{"compound": "amorphous Al₂O₃ bearing 7.2 fluorine atoms per square nanometer", "system": "tetrakis(ethylmethylamido)hafnium adsorbed, lateral cell area 2.22 nm², under 10 Pa of gas", "method": "transition-state theory on optB88-vdW//r²SCAN+rVV10", "remark": "not checked against measurements; includes a rearrangement of the surface; one patch of a glass that a learned potential made; the slab has a lower form", "log10(θ) at adsorption-desorption equilibrium for the intact molecule, 250 °C, reactions ignored": 0.0}
{"compound": "(101) face of α-cristobalite (SiO₂) bearing 4.9 silicon–hydrogen bonds per square nanometer", "system": "reaction Si-H* + Hf(NEtMe)4 → Si-NEtMe* + HfH(NEtMe)3 (Hf(NEtMe)4 = tetrakis(ethylmethylamido)hafnium), lateral cell area 1.63 nm², under 10 Pa of gas", "method": "transition-state theory on HSE06-D3(BJ)//r²SCAN+rVV10", "remark": "r2SCAN+rVV10 missed its lab check on sticking probabilities; an unconfirmed saddle; with estimated vibrations", "Arrhenius activation energy E_a with the adsorbed state as initial state, T = 250 °C [eV]": 0.51, "base-10 logarithm of the unimolecular rate constant from the adsorbed state in s⁻¹ at 250 °C": 3.8, "log10 of the back-reaction rate constant in s⁻¹ at 250 °C": 11.3, "lg of the reactive collision probability at the surface at 250 °C": -7.8}
{"compound": "clean Cu(111) surface", "system": "reaction [C5H7N2]* + Ru(tmm)(CO)3 → [C5H7N2]Ru(tmm)(CO)2* + CO (Ru(tmm)(CO)3 = tricarbonyl(trimethylenemethane)ruthenium) at a full inhibitor layer of 1,3-dimethylimidazol-2-ylidene (bound by IMe → C5H7N2* + ½ H2; 3.4 per nm²), lateral cell area 1.48 nm², under 10 Pa of gas", "method": "transition-state theory on optB88-vdW//r²SCAN+rVV10", "remark": "not checked against measurements; from a constrained structure, not a true saddle; with estimated vibrations", "base-10 logarithm of the unimolecular rate constant from the adsorbed state in s⁻¹ at 250 °C": -26.8}
{"compound": "clean TiN(100)", "system": "reaction [C6H6N]* + CCTBA → [C6H6N]Co2(CO)5(C6H10)* + CO (CCTBA = dicobalt hexacarbonyl tert-butylacetylene) at a full inhibitor layer of aniline (bound by aniline → C6H6N* + ½ H2; 4.5 per nm²), less one molecule per cell,, lateral cell area 1.78 nm², under 10 Pa of gas", "method": "transition-state theory on optB88-vdW//r²SCAN+rVV10", "remark": "not checked against measurements; from a constrained structure, not a true saddle; with estimated vibrations", "Arrhenius activation energy E_a with the adsorbed state as initial state, T = 250 °C [eV]": 2.75, "base-10 logarithm of the unimolecular rate constant from the adsorbed state in s⁻¹ at 250 °C": -13.6, "lg of the reactive collision probability at the surface at 250 °C": -23.2}
{"compound": "a-HfO₂ (6.7 OH/nm²)", "system": "MoCl5 adsorbed on a full inhibitor layer of acetylacetone (enol) (bound by Hacac + OH* → C5H7O2* + H2O; 3.3 per nm²), lateral cell area 1.19 nm², under 10 Pa of gas", "method": "transition-state theory on rev-vdW-DF2//r²SCAN+rVV10", "remark": "not checked against measurements; an electron may have moved between the precursor and the surface; one patch of a glass that a learned potential made; the adsorbed precursor is ionized, so this holds only at about one per cell; with estimated vibrations", "log10(θ) at adsorption-desorption equilibrium for the intact molecule, 400 °C, reactions ignored": -7.1}
{"compound": "Cl/Si(100)-(2×1) at one Cl per dimer atom", "system": "reaction Cl* + Si3H8 → SiH3* + SiH2(SiH3)Cl, lateral cell area 1.18 nm², under 10 Pa of gas", "method": "transition-state theory on rev-vdW-DF2//r²SCAN+rVV10", "remark": "this method missed its lab check on sticking probabilities; a higher saddle may lie on the way; a lower path may exist; other bonds change too; the saddle covers only part of the step", "base-10 logarithm of the unimolecular rate constant from the adsorbed state in s⁻¹ at 250 °C": -4.9}
{"compound": "clean Ru(0001) surface", "system": "reaction HfCl4 → HfCl3* + Cl* at a full inhibitor layer of (dimethylamino)dimethyl(octyl)silane (bound by SiMe2(nOct)(NMe2) → SiC12H28N* + ½ H2; 1.9 per nm²), less one molecule per cell,, lateral cell area 1.57 nm², under 10 Pa of gas", "method": "transition-state theory on r²SCAN+rVV10", "remark": "not checked against measurements; from a constrained structure, not a true saddle; the inhibitors move aside, over an unknown barrier; the rate leaves out the wait in a deeper state, so may be far too fast; the reference layer relaxed to a lower form; the top may be a constrained point on the way into the layer; with estimated vibrations", "log10 of the site-normalized net reaction rate in s⁻¹ at 150 °C, with competing channels neglected": 4.2, "log10 of the site-normalized net reaction rate in s⁻¹ at 250 °C, with competing channels neglected": 4.1, "log10 of the site-normalized net reaction rate in s⁻¹ at 350 °C, with competing channels neglected": 4.0}
{"compound": "amorphous TiO₂ with 4.1 OH/nm² after O-H* + Mo(cht)(CO)₃ → O-Mo(CO)₃(cht·H)*", "system": "reaction Mo(CO)3(cht·H)* + H2 → Mo(CO)2(cht·H)(H2)* + CO, lateral cell area 1.46 nm², under 10 Pa of gas", "method": "transition-state theory on ωB97M-V//r²SCAN+rVV10", "remark": "not checked against measurements; a lower path may exist; one patch of a glass that a learned potential made; the ligand could probably leave far faster unaided", "log10 of the site-normalized net reaction rate in s⁻¹ at 150 °C, with competing channels neglected": -2.7, "log10 of the site-normalized net reaction rate in s⁻¹ at 250 °C, with competing channels neglected": -1.3, "log10 of the site-normalized net reaction rate in s⁻¹ at 350 °C, with competing channels neglected": -0.4, "log10 of the site-normalized net reaction rate in s⁻¹ at 450 °C, with competing channels neglected": 0.2}
{"compound": "clean Mo(110) surface", "system": "MoO2Cl2 adsorbed on a full inhibitor layer of (dimethylamino)dimethyl(octyl)silane (bound by SiMe2(nOct)(NMe2) → SiC12H28N* + ½ H2; 2.6 per nm²), less one molecule per cell,, 1.54 nm² of surface per supercell", "method": "optB88-vdW//r²SCAN+rVV10", "remark": "not checked against measurements; it binds more strongly between the inhibitors; the adsorbed precursor is ionized, so this holds only at about one per cell", "ΔE_ads for the molecularly adsorbed state (negative = stable) [eV]": -1.36}
{"compound": "amorphous MoO₃ with 4.1 OH/nm² (model of the native oxide on Mo)", "system": "reaction [C2H5O]* + Ru(tmm)(CO)3 → [C2H5O]Ru(tmm)(CO)2* + CO (Ru(tmm)(CO)3 = tricarbonyl(trimethylenemethane)ruthenium) at a full inhibitor layer of ethanol (bound by EtOH + OH* → C2H5O* + H2O; 3.4 per nm²), less one molecule per cell,, lateral cell area 1.46 nm², under 10 Pa of gas", "method": "transition-state theory on r²SCAN+rVV10", "remark": "not checked against measurements; from a constrained structure, not a true saddle; one patch of a glass that a learned potential made; with estimated vibrations", "log10 A (s⁻¹), reaction from the adsorbed state, 250 °C": 13.4, "base-10 logarithm of the unimolecular rate constant from the adsorbed state in s⁻¹ at 250 °C": -4.4}
{"compound": "amorphous WO3 with 4.1 OH per nm² (a model of tungsten's native oxide), carrying the product of MoF6 → MoF5* + F*", "system": "reaction MoF5* + H2 → MoHF4* + HF, 1.46 nm² cell", "method": "HSE06-D3(BJ)//r²SCAN+rVV10", "remark": "not checked against measurements; a higher saddle may lie on the way; an unconfirmed saddle; one patch of a glass that a learned potential made; the precursor's own reaction is doubtful", "reaction barrier from the adsorbed state [eV]": 1.58, "transition-state energy relative to the separated reactants [eV]": 1.46}
{"compound": "AlN(0001), with NH2 on three in four of the top Al atoms and NH3 on the rest, carrying the product of N-H* + RuCp2 → N-Ru(C5H5)* + CpH", "system": "reaction Ru(C5H5)* + H2 → RuH* + CpH, lateral cell area 1.00 nm², under 10 Pa of gas", "method": "transition-state theory on r²SCAN+rVV10", "remark": "not checked against measurements; a structure isn't fully relaxed; an approximate top, which may be no true saddle; the polar slab has an unscreened field; the product can fall back, so it assumes a further step that takes 1 s; the reference surface relaxed to a lower form; the saddle covers only part of the step", "log10 of the site-normalized net reaction rate in s⁻¹ at 150 °C, with competing channels neglected": -23.7, "log10 of the site-normalized net reaction rate in s⁻¹ at 250 °C, with competing channels neglected": -21.2, "log10 of the site-normalized net reaction rate in s⁻¹ at 350 °C, with competing channels neglected": -19.4, "log10 of the site-normalized net reaction rate in s⁻¹ at 450 °C, with competing channels neglected": -16.2}
{"compound": "bare Si₀.₅Ge₀.₅(100) slab whose surface dimers are buckled with p(2×2) periodicity", "system": "reaction Si3H8 → SiH2(SiH3)* + SiH3*, 1.22 nm² of surface per supercell", "method": "optB88-vdW//r²SCAN+rVV10", "remark": "not checked against measurements; one random arrangement of the alloy", "reaction energy to the adsorbed products, relative to the separated reactants [eV]": -2.21}
{"compound": "H/Ge(100)-(2×1) at one H per dimer atom", "system": "reaction Ge-H* + MoOCl4 → Ge-Cl* + MoHOCl3, lateral cell area 1.28 nm², under 10 Pa of gas", "method": "transition-state theory on optB88-vdW//r²SCAN+rVV10", "remark": "r2SCAN+rVV10 missed its lab check on sticking probabilities; an electron probably moves on adsorption", "Arrhenius activation energy E_a with the adsorbed state as initial state, T = 250 °C [eV]": 0.79, "base-10 logarithm of the unimolecular rate constant from the adsorbed state in s⁻¹ at 250 °C": 4.5}
{"compound": "clean W(110) surface", "system": "(cyclopentadienyl)tris(dimethylamido)hafnium adsorbed on a full inhibitor layer of ethanethiol (bound by EtSH → C2H5S* + ½ H2; 6.1 per nm²), 1.48 nm² of surface per supercell", "method": "optB88-vdW//r²SCAN+rVV10", "remark": "not checked against measurements", "ΔE_ads for the molecularly adsorbed state (negative = stable) [eV]": -0.74}
{"compound": "amorphous Si3N4 with 4.3 NH2 and 4.3 NH per nm² versus amorphous SiO2 with 4.1 OH per nm²", "system": "initial uptake of bis(acetylacetonato)dicarbonylruthenium with no inhibitor, precursor at 10 Pa", "method": "transition-state theory on optB88-vdW//r²SCAN+rVV10 (no better than guessing on published processes)", "remark": "r2SCAN+rVV10 missed its lab check on sticking probabilities; first steps on ideal surfaces, not a film's selectivity; one patch of a glass that a learned potential made; the limits are for a further step that takes 1 s or no time; the slab has a lower form; this approach missed its lab check on selectivity; uptake on Si3N4 may be too low; uptake on SiO2 is rough", "lower-bound estimate of the decadic logarithm of the uptake-rate ratio of Si₃N₄ to SiO₂ at 150 °C": -11.7, "upper limit of the common logarithm of the ratio of the uptake rate on Si₃N₄ to that on SiO₂ at 150 °C": -4.2}
{"compound": "a-InGaZnO₄ (6.9 OH/nm²)", "system": "bis(ethylbenzene)molybdenum adsorbed, 1.16 nm² of surface per supercell", "method": "transition-state theory on r²SCAN+rVV10", "remark": "not checked against measurements; an electron probably moves on adsorption; one patch of a glass that a learned potential made; the slab has a lower form", "Arrhenius parameter E_a of molecular desorption at 250 °C [eV]": 1.22, "log10 of the prefactor of molecular desorption in s⁻¹ at 250 °C": 18.2, "log10 of the molecular desorption rate constant in s⁻¹ at 150 °C": 3.6, "log10 of the molecular desorption rate constant in s⁻¹ at 250 °C": 6.4, "log10 of the molecular desorption rate constant in s⁻¹ at 350 °C": 8.3, "log10 of the molecular desorption rate constant in s⁻¹ at 450 °C": 9.6}
{"compound": "bare Ir(111)", "system": "reaction [C5H14NSi]* + Hf(NMe2)4 → NMe2* + [C5H14NSi]Hf(NMe2)3* (Hf(NMe2)4 = tetrakis(dimethylamido)hafnium) at a full inhibitor layer of (dimethylamino)trimethylsilane (bound by SiMe3(NMe2) → SiC5H14N* + ½ H2; 1.9 per nm²), 1.59 nm² cell", "method": "r²SCAN+rVV10", "remark": "not checked against measurements", "transition-state energy relative to the separated reactants [eV]": 1.18, "reaction barrier from the adsorbed state [eV]": 2.07, "reaction energy to the adsorbed products, relative to the separated reactants [eV]": 0.62}
{"compound": "OH-covered wurtzite CoO(0001) (5.7 bridging OH/nm²) as a model for the native oxide on Co", "system": "MoCl5 adsorbed on a full inhibitor layer of 3-hexyne (bound by hexyne + H* → C6H11*; 2.8 per nm²), 1.40 nm² of surface per supercell", "method": "r²SCAN+rVV10", "remark": "the adsorbed precursor is ionized, so this holds only at about one per cell", "minimum Cl(molecule)–H(inhibitor) distance [Å]": 2.63, "height of the precursor Mo atom above the topmost heavy atom of the undisturbed layer [Å]": 1.9, "Bader net charge of the adsorbate [e]": -0.56}
{"compound": "clean WC(0001) (W-terminated)", "system": "bis(cyclopentadienyl)ruthenium adsorbed, 0.88 nm² of surface per supercell", "method": "r²SCAN+rVV10", "remark": "not checked against measurements; a lower, reacted state exists; the adsorbed molecule has a nearly broken bond", "ΔE_ads for the molecularly adsorbed state (negative = stable) [eV]": -2.34}
{"compound": "copper native-oxide model Cu₂O(100) (5.6 bridging OH nm⁻²) with the O-MoOF₃* formed by O-H* + MoOF₄ → O-MoOF₃* + HF", "system": "H2 adsorbed, lateral cell area 1.43 nm², under 10 Pa of gas", "method": "transition-state theory on r²SCAN+rVV10", "remark": "not checked against measurements; the precursor's own reaction is doubtful", "log10(θ) at adsorption-desorption equilibrium for the intact molecule, 250 °C, reactions ignored": -7.4}
{"compound": "bare NiAl(110)", "system": "reaction Ru(EtCp)2 → C14H17Ru* + H* (by C-H scission; Ru(EtCp)2 = bis(ethylcyclopentadienyl)ruthenium) at a full inhibitor layer of aniline (bound by aniline → C6H6N* + ½ H2; 4.3 per nm²), 0.92 nm² cell, gas at 10 Pa", "method": "transition-state theory on optB88-vdW//r²SCAN+rVV10", "remark": "not checked against measurements; from a constrained structure, not a true saddle; with estimated vibrations", "Arrhenius activation energy E_a with the adsorbed state as initial state, T = 250 °C [eV]": 3.87, "base-10 logarithm of the unimolecular rate constant from the adsorbed state in s⁻¹ at 250 °C": -23.3, "lg of the reactive collision probability at the surface at 250 °C": -32.8}
{"compound": "amorphous Si3N4 with 4.3 F and 4.3 NH per nm²", "system": "reaction Mo(PhEt)2 → Mo(PhEt)* + PhEt (Mo(PhEt)2 = bis(ethylbenzene)molybdenum), 1.16 nm² cell, gas at 10 Pa", "method": "transition-state theory on HSE06-D3(BJ)//r²SCAN+rVV10", "remark": "r2SCAN+rVV10 missed its lab check on sticking probabilities; a lower path may exist; a structure isn't fully relaxed; an upper limit; from a constrained structure, not a true saddle; its edge-sharing tetrahedra may be unusually reactive; one patch of a glass that a learned potential made; the slab has a lower form; with estimated vibrations", "lg of the reactive collision probability at the surface at 250 °C": -17.3}
{"compound": "clean Co(0001) surface", "system": "reaction [C5H7O2]* + CoCp(CO)2 → [C5H7O2]Co(C5H5)(CO)* + CO (CoCp(CO)2 = dicarbonyl(cyclopentadienyl)cobalt) at a full inhibitor layer of acetylacetone (enol) (bound by Hacac → C5H7O2* + ½ H2; 2.7 per nm²), less one molecule per cell,, lateral cell area 1.47 nm², under 10 Pa of gas", "method": "transition-state theory on r²SCAN+rVV10", "remark": "not checked against measurements; from a constrained structure, not a true saddle; the product can fall back, so it assumes a further step that takes 1 s; with estimated vibrations", "log10 of the site-normalized net reaction rate in s⁻¹ at 150 °C, with competing channels neglected": -8.9, "log10 of the site-normalized net reaction rate in s⁻¹ at 250 °C, with competing channels neglected": -6.8, "log10 of the site-normalized net reaction rate in s⁻¹ at 350 °C, with competing channels neglected": -3.2}
{"compound": "bare RuO2(110)", "system": "HfCl4 adsorbed on a full inhibitor layer of aniline (bound by aniline → C6H6N* + H*; 1.7 per nm²), 1.18 nm² cell, gas at 10 Pa", "method": "transition-state theory on r²SCAN+rVV10", "remark": "not checked against measurements; r2SCAN+rVV10's magnetism here may be an artefact; with estimated vibrations", "log10(θ) at adsorption-desorption equilibrium for the intact molecule, 250 °C, reactions ignored": 0.0}
{"compound": "bare c-TaN(100) (distorted)", "system": "reaction MoO2Cl2 → MoO2Cl* + Cl* at a full inhibitor layer of (dimethylamino)trimethylsilane (bound by SiMe3(NMe2) → SiC5H14N* + ½ H2; 1.9 per nm²), 1.54 nm² of surface per supercell", "method": "optB88-vdW//r²SCAN+rVV10", "remark": "not checked against measurements; an unconfirmed saddle; its electronic state is in doubt; the ideal slab's distortion is peculiar to this cell", "transition-state energy relative to the separated reactants [eV]": -5.28, "ΔE_TS = E_TS(with inhibitor) − E_TS(without inhibitor), best site on each surface [eV]": -0.21}
{"compound": "bare Pt(111)", "system": "H2O adsorbed on a full inhibitor layer of acetic acid (bound by AcOH → C2H3O2* + ½ H2; 7.2 per nm²), 1.67 nm² cell", "method": "RPBE//r²SCAN+rVV10", "remark": "r2SCAN+rVV10 missed its lab check on layers' densities and losses; includes a rearrangement of the surface", "ΔE_ads for the molecularly adsorbed state (negative = stable) [eV]": 0.30}
{"compound": "bare WC(0001), ending in W versus amorphous SiO2 with 4.1 OH per nm²", "system": "initial uptake of bis(cyclopentadienyl)ruthenium with no inhibitor, precursor at 10 Pa", "method": "transition-state theory on r²SCAN+rVV10 (no better than guessing on published processes)", "remark": "this method missed its lab check on sticking probabilities; first steps on ideal surfaces, not a film's selectivity; one patch of a glass that a learned potential made; the slab has a lower form; this approach missed its lab check on selectivity; uptake on WC(0001) may be too high", "lg of the uptake rate on WC(0001) relative to that on SiO₂, at 150 °C": 18.2, "lg of the uptake rate on WC(0001) relative to that on SiO₂, at 250 °C": 14.6, "lg of the uptake rate on WC(0001) relative to that on SiO₂, at 350 °C": 12.2}
{"compound": "amorphous Ta2O5 with 4.7 OH per nm², carrying the product of O-H* + Ru(EtCp)(dmpd) → O-Ru(EtCp)* + Hdmpd", "system": "H2 adsorbed, 1.27 nm² cell, gas at 10 Pa", "method": "transition-state theory on ωB97M-V//r²SCAN+rVV10", "remark": "not checked against measurements; a bond of the adsorbed molecule is much longer than in the gas; one patch of a glass that a learned potential made; the precursor's own reaction is doubtful; the slab has a lower form", "log10(θ) at adsorption-desorption equilibrium for the intact molecule, 250 °C, reactions ignored": -5.7}